Simulation summary

trigonal Mg3O2Te (P-3m1); revTPSS; formation energy -1.70 eV atom⁻¹
hexagonal NiPd (P6_3/mmc); MACE-MPA-0 (machine-learned potential); formation energy 0.08 eV atom⁻¹
trigonal Ta2NbCo9 (P-3m1); PW91 (remark: doubtful: it includes the strain energy of another functional's geometry); formation energy -0.19 eV atom⁻¹
rhombohedral Hf3Si3N8 (R-3m); rSCAN (remark: doubtful: it includes the strain energy of another functional's geometry); formation energy -1.27 eV atom⁻¹
trigonal SnPt2S6 (P-3m1); r2SCAN+rVV10; formation energy -0.54 eV atom⁻¹
trigonal LiCu3Sn2 (P-3m1); DFT-PBE; formation energy 0.02 eV atom⁻¹
orthorhombic TlGaPAs (Pmm2); AM05; formation energy -0.06 eV atom⁻¹
Ga6P4AsSb (Cm); DFT-r2SCAN (remark: doubtful: it includes the strain energy of another functional's geometry); formation energy -0.41 eV atom⁻¹
ZnHgBr4, freestanding sheet; PET-OMat-S (machine-learned potential); formation energy -0.75 eV atom⁻¹
InGa2P3 (P3m1); DFT-PBE (remark: doubtful: it includes the strain energy of another functional's geometry); formation energy -0.31 eV atom⁻¹
trigonal Ga6PAs5 (P3m1); DFT-PBEsol; formation energy -0.32 eV atom⁻¹
Ni5Se8 (C2/m); PET-OMat-S (machine-learned potential); formation energy -0.28 eV atom⁻¹
HfSiC2 (Pmm2); rev-vdW-DF2; formation energy 0.39 eV atom⁻¹
monoclinic Ti4Si3Ge (C2/m); DFT (LDA) (remark: doubtful: it includes the strain energy of another functional's geometry); formation energy -0.58 eV atom⁻¹
rhombohedral BaSrF2I2 (R-3m); DFT-PBEsol; formation energy -2.67 eV atom⁻¹
Sr2SbNbO6 (P4/mmm); DFT-PBE; formation energy -2.33 eV atom⁻¹
Ga4Se3S (P3m1); DFT-r2SCAN (remark: doubtful: it includes the strain energy of another functional's geometry); formation energy -0.70 eV atom⁻¹
tetragonal Hg2BeS2Se (I-4m2); PBE+D3(BJ); formation energy -0.42 eV atom⁻¹
monoclinic Ni3Cu3Sn2 (Pm); DFT-PBE (remark: doubtful: it includes the strain energy of another functional's geometry); formation energy 0.01 eV atom⁻¹
monoclinic Hg4SSe2Te (Cm); r2SCAN+rVV10 (remark: doubtful: it includes the strain energy of another functional's geometry); formation energy -0.15 eV atom⁻¹
trigonal NbSi7C4Ge4 (P3m1); DFT-PBE (remark: doubtful: it includes the strain energy of another functional's geometry); formation energy 0.22 eV atom⁻¹
tetragonal TiNiCuGa (P4mm); AM05 (remark: doubtful: it includes the strain energy of another functional's geometry); formation energy -0.28 eV atom⁻¹
γ-GaSe (R3m); PET-MAD-S 1.6 (machine-learned potential) (remark: doubtful: it includes the strain energy of another functional's geometry); formation energy -0.69 eV atom⁻¹; vs measured: GaSe (phase not stated): formation enthalpy -38 kcal/mol, or -0.824 eV/atom (298 K)
trigonal MgZn4O5 (P3m1), P3m1 chemical order, 20% hetero-pairs; DFT-PBE (remark: doubtful: it includes the strain energy of another functional's geometry); formation energy -1.63 eV atom⁻¹
rhombohedral Ge5SiN8 (R-3m); DFT-r2SCAN (remark: doubtful: it includes the strain energy of another functional's geometry); formation energy -0.26 eV atom⁻¹
AuAg (P-6m2); DFT-r2SCAN; formation energy -0.05 eV atom⁻¹; vs measured: Ag0.5Au0.5 (alloy, Fm-3m): formation enthalpy -0.95 kcal/mol (solid solution)
GaB5N4P2 (P3m1); PBE+D3(BJ); formation energy 0.12 eV atom⁻¹
K2PbSnI6 (P4/mmm); DFT-PBE; formation energy -0.98 eV atom⁻¹
tetragonal NbV2Ge2 (P4/mbm); DFT-PBE; formation energy -0.27 eV atom⁻¹
trigonal K2Sn2CS (P3m1); DFT (LDA); formation energy 0.10 eV atom⁻¹
hexagonal Na2CdSn (P6_3/mmc); optB86b-vdW; formation energy -0.22 eV atom⁻¹
monoclinic W4S5Se3 (Cm), Cm chemical order, 25% hetero-pairs; PET-MAD-S 1.6+D3(BJ) (machine-learned potential); formation energy -0.86 eV atom⁻¹